Calculated properties

Stillinger-Weber (force field) gives 18R-zinc(II) sulfide ([0001] axis strained uniaxially by -0.5%) a strain energy of 0.103 meV/atom and a uniaxial stress σ (positive in tension) of -0.334 GPa.
PET-OMAD-S (machine-learned potential) gives TaNb2AsO10 (Pm) (-2% uniaxial strain along [010]) a strain energy of 3.459 meV/atom and a uniaxial stress σ (positive in tension) of -4.126 GPa.
PET-OMAD-S (machine-learned potential) gives Hf2TiN3 (P-3m1) (under biaxial strain of +1.5% in the (0001) plane) a strain energy of 5.546 meV/atom and a ⟨σ_∥⟩ (tension positive) of 5.524 GPa.
DFT-LDA gives gamma′-Fe4C (Pm-3m) (under biaxial strain of +3% in the (001) plane) (remark: doubtful: it includes the strain energy of another functional's geometry) a strain energy of 54.61 meV/atom.
PET-OMat-S (machine-learned potential) gives In2GaAsSb2 (Imm2) (under biaxial strain of +2.4% in the (010) plane) a strain energy of 9.356 meV/atom and a ⟨σ_∥⟩ (tension positive) of 1.914 GPa.
DFT (PBE) gives Ga2AlAs2Sb (Cm) (+2.25% shear strain between [001] and [010]) a strain energy of 1.316 meV/atom and a tangential stress of 0.728 GPa.
GFN1-xTB (tight binding) predicts that graphite (carbon) (P6_3/mmc) ((0001) biaxial strain, ε_∥ = +3%, ε_⊥ = 0) has a strain energy of 66.02 meV/atom and a ⟨σ_∥⟩ (tension positive) of 38.51 GPa.
vdW-DF predicts that MnSe (manganese monoselenide) (R-3m) (under biaxial strain of -1% in the (0001) plane) (remark: doubtful: it includes the strain energy of another functional's geometry) has a strain energy of 8.207 meV/atom.
DFT (PBE) predicts that Mg2STe (P3m1) (under biaxial strain of -2.4% in the (11-20) plane) has a strain energy of 6.157 meV/atom and a ⟨σ_∥⟩ (tension positive) of -1.388 GPa.
PET-OMAD-S (machine-learned potential) gives InGa3P4 (R3m) ((11-20) biaxial strain, ε_∥ = +2.4%, ε_⊥ = 0) a strain energy of 13.00 meV/atom and a ⟨σ_∥⟩ (tension positive) of 3.887 GPa.
PET-OMat-S (machine-learned potential) predicts that Hf5Co4Ni (P4/mmm) (under biaxial strain of +1% in the (001) plane) has a strain energy of 2.058 meV/atom and a ⟨σ_∥⟩ (tension positive) of 2.090 GPa.
MACE-MPA-0 (machine-learned potential) predicts that Hf4ZrC4O (R3m) (-0.8% uniaxial strain along [1-100]) has a strain energy of 1.089 meV/atom and a uniaxial stress σ (positive in tension) of -3.492 GPa.
DFT (PBE) gives rock-salt lithium hydride ([111] axis strained uniaxially by +2%) a strain energy of 0.855 meV/atom and a uniaxial stress σ (positive in tension) of 1.995 GPa.
DFT (PBE) predicts that InGa3Sb4 (Pm) ([001] axis strained uniaxially by -1.5%) has a strain energy of 1.460 meV/atom and a uniaxial stress σ (positive in tension) of -0.918 GPa.
SevenNet-l3i5 (machine-learned potential) predicts that Cu2SSe (P3m1) (under biaxial strain of -3% in the (100) plane) has a strain energy of 8.027 meV/atom and a ⟨σ_∥⟩ (tension positive) of -2.412 GPa.
MACE-MPA-0 (machine-learned potential) gives ilmenite CdTiO3 (R-3) (-1% biaxial strain in the (0001) plane) a strain energy of 2.374 meV/atom and a ⟨σ_∥⟩ (tension positive) of -3.131 GPa.
r²SCAN+D3(BJ) gives Au2AgSn (Amm2) ([001] axis strained uniaxially by +4.5%) (remark: doubtful) a strain energy of 2.430 meV/atom.
Stillinger-Weber (force field) gives CdHgSSe (Pmm2) (+2.4% biaxial strain in the (001) plane) a strain energy of 7.946 meV/atom and a ⟨σ_∥⟩ (tension positive) of 1.964 GPa.
DFT (PBE) predicts that Cd6S3Se2Te (P31m) ([1-100] axis strained by +3%, remaining dimensions unchanged) has a strain energy of 4.586 meV/atom and a uniaxial stress σ (positive in tension) of 1.924 GPa.
DFT (PBEsol) gives InGa2P2As (Imm2) ([100] axis strained uniaxially by -2.4%) a strain energy of 4.773 meV/atom and a uniaxial stress σ (positive in tension) of -2.779 GPa.
MACE-MPA-0+D3(BJ) (machine-learned potential) predicts that t-hafnium dioxide ([001] axis strained uniaxially by -2.4%) has a strain energy of 6.374 meV/atom and a uniaxial stress σ (positive in tension) of -8.047 GPa.
DFT (PBE) gives a 2D sheet of GeSe (germanium(II) selenide) (both in-plane lattice constants changed by -3%) a strain energy of 15.89 meV/atom and an avg. in-plane σ_2D (tension > 0) of -2.043 N/m.
PET-OMAD-S (machine-learned potential) gives TiO2 (Pnma) (+2% biaxial strain in the (010) plane, other dimensions held) (remark: doubtful) a strain energy of 10.28 meV/atom and a ⟨σ_∥⟩ (tension positive) of 4.758 GPa.
PBE+D3(BJ) gives wurtzite gallium monophosphide ((11-20) biaxial strain, ε_∥ = +4.5%, ε_⊥ = 0) a strain energy of 49.03 meV/atom and a ⟨σ_∥⟩ (tension positive) of 7.709 GPa.
SevenNet-l3i5 (machine-learned potential) gives NbMoN2 (P3m1) (+0.75% shear strain between [1-100] and [0001]) a strain energy of 0.186 meV/atom and a tangential stress of 0.741 GPa.
RPBE predicts that NaTi2CAs (P4mm) ([100] axis strained uniaxially by -1.2%) has a strain energy of 0.865 meV/atom and a uniaxial stress σ (positive in tension) of -1.015 GPa.
PET-OMat-S (machine-learned potential) predicts that Fe5Ni (C2/m) (+2.4% uniaxial strain along [010], other dimensions held) has a strain energy of 3.943 meV/atom and a uniaxial stress σ (positive in tension) of 4.458 GPa.
DFT (PBE) predicts that PbGeO3 (lead metagermanate) (Cm) ([100] axis strained uniaxially by -1%) has a strain energy of 0.131 meV/atom and a uniaxial stress σ (positive in tension) of -0.255 GPa.
DFT-LDA gives MgCdF4 (Cmmm) (under biaxial strain of +1.5% in the (010) plane) a strain energy of 4.617 meV/atom and a ⟨σ_∥⟩ (tension positive) of 3.759 GPa.
DFT (PBEsol) gives BaPbZr2O6 (P4/mmm) ([001] axis strained by +1.6%, remaining dimensions unchanged) a strain energy of 3.423 meV/atom and a uniaxial stress σ (positive in tension) of 4.760 GPa.
PET-OMat-S (machine-learned potential) gives Mg2SnGeN4 (Pc) (under biaxial strain of +1% in the (001) plane) a strain energy of 1.978 meV/atom and a ⟨σ_∥⟩ (tension positive) of 2.384 GPa.
revPBE gives a 2D sheet of WS2 (tungsten(IV) sulfide) (both in-plane lattice constants changed by +1%) a strain energy of 2.731 meV/atom and an avg. in-plane σ_2D (tension > 0) of 1.661 N/m.